Calculated properties

| crystal | symmetry | method | remark | Debye temperature from elastic constants [K] |
|---|---|---|---|---|
| Co3NiSi2 | P21/m | DFT (LDA) | - | 582.2 |
| La$_{4}$PN$_{3}$ | Pm-3m | PET-OMAD-S (machine-learned potential) | - | 335.8 |
| SnSi$_{3}$O$_{8}$ | P2 | rigid-ion Morse (force field) | doubtful: it relaxed to a cell whose proportions differ from the given one's by over 8% | 548.4 |
| Pb$_{2}$SeS | P4/mmm | WC | - | 214.3 |
| In$_{4}$AlAs$_{5}$ | Cm | PET-OMat-S (machine-learned potential) | - | 254.9 |
| Si$_{3}$Ge | P-4m2 | DFT-PBE | - | 524.9 |
| Cd4Te3Se | P-43m | vdW-DF-cx | - | 143.6 |
| LaLuTaAsO$_{8}$ | Cm | MACE-MPA-0 (machine-learned potential) | - | 446.7 |
| Al$_{2}$SbAs | P-4m2 | r2SCAN+D3(BJ) | - | 343.8 |
| Pb$_{2}$Sb$_{3}$AsO$_{12}$ | P312 | SevenNet-l3i5 (machine-learned potential) | - | 346.2 |
| LaYTa$_{2}$O$_{8}$ | C2 | MACE-MPA-0 (machine-learned potential) | - | 402.5 |
| Sb$_{3}$Se$_{8}$ | R-3 | DFT-PBE | doubtful: it relaxed to a cell whose proportions differ from the given one's by over 8% | 143.8 |